According to DFT (r2SCAN), W_i in amorphous Ni55W45 (relaxed from the largest voids, mean over sites) (remark: this method missed its lab check; a learned potential made the glass; single hops understate the barrier to diffusion) has a lowest single-hop migration barrier of 2.02 eV. According to DFT (r2SCAN), an extra Zr atom in amorphous TaB2 (relaxed from the largest voids, mean over sites) (remark: this method missed its lab check; a learned potential made the glass; single hops understate the barrier to diffusion) has a lowest single-hop migration barrier of 3.05 eV and an insertion energy at the transition state of the easiest hop, with respect to bulk Zr of 2.61 eV. At the PBEsol on r2SCAN geometries level, In_i in amorphous Ta50C25N25 (relaxed from the largest voids, mean over sites) (remark: the same calculation in r2SCAN missed its lab check; a learned potential made the glass; some hops don't start from their lowest state; single hops understate the barrier to diffusion) shows a lowest single-hop migration barrier of 2.41 eV and an insertion energy at the transition state of the easiest hop, with respect to bulk In of 4.40 eV. According to RPBE on r2SCAN geometries, an extra Li atom in amorphous Ru80P20 (relaxed from the largest voids, mean over sites) (remark: the same calculation in r2SCAN missed its lab check; a learned potential made the glass; single hops understate the barrier to diffusion) has a lowest single-hop migration barrier of 1.17 eV. At the RPBE on r2SCAN geometries level, P_i in amorphous W36Si14N50 (relaxed from the largest voids, mean over sites) (remark: the same calculation in r2SCAN missed its lab check; a learned potential made the glass; some hops end in hardly any well; some hops don't start from their lowest state; the glass settled further at some sites; single hops understate the barrier to diffusion) shows a lowest single-hop migration barrier of 1.24 eV and an insertion energy at the transition state of the easiest hop, with respect to bulk P of 1.65 eV. According to PBEsol on r2SCAN geometries, an extra Ag atom in amorphous Ru50Zr50 (relaxed from the largest voids, mean over sites) (remark: the same calculation in r2SCAN missed its lab check; a learned potential made the glass; single hops understate the barrier to diffusion) has a lowest single-hop migration barrier of 1.12 eV. According to RPBE on r2SCAN geometries, La_i in amorphous Ta39Al14N47 (relaxed from the largest voids, mean over sites) (remark: the same calculation in r2SCAN missed its lab check; a learned potential made the glass; other atoms move most in some hops; single hops understate the barrier to diffusion) has a lowest single-hop migration barrier of 2.12 eV and an insertion energy at the transition state of the easiest hop, with respect to bulk La of 2.56 eV. According to DFT (r2SCAN), Re_i in amorphous WSi2 (relaxed from the largest voids, mean over sites) (remark: this method missed its lab check; a learned potential made the glass; other atoms move most in some hops; single hops understate the barrier to diffusion) has a lowest single-hop migration barrier of 1.70 eV and an insertion energy at the transition state of the easiest hop, with respect to bulk Re of 1.10 eV. At the RPBE on r2SCAN geometries level, Ga_i in amorphous Cu50Ta50 (relaxed from the largest voids, mean over sites) (remark: the same calculation in r2SCAN missed its lab check; a learned potential made the glass; single hops understate the barrier to diffusion) shows a lowest single-hop migration barrier of 0.79 eV. According to RPBE on r2SCAN geometries, La_i in amorphous Cu50Zr50 (relaxed from the largest voids, mean over sites) (remark: the same calculation in r2SCAN missed its lab check; a learned potential made the glass; single hops understate the barrier to diffusion) has a lowest single-hop migration barrier of 1.34 eV. At the PBEsol on r2SCAN geometries level, B_i in amorphous NbN (relaxed from the largest voids, mean over sites) (remark: the same calculation in r2SCAN missed its lab check; a learned potential made the glass; single hops understate the barrier to diffusion) shows a lowest single-hop migration barrier of 1.36 eV and an insertion energy at the transition state of the easiest hop, with respect to bulk B of 1.51 eV. At the PBEsol on r2SCAN geometries level, Ta_i in amorphous Ta39Al14N47 (relaxed from the largest voids, mean over sites) (remark: the same calculation in r2SCAN missed its lab check; a learned potential made the glass; single hops understate the barrier to diffusion) shows a lowest single-hop migration barrier of 1.76 eV and an insertion energy at the transition state of the easiest hop, with respect to bulk Ta of 2.74 eV.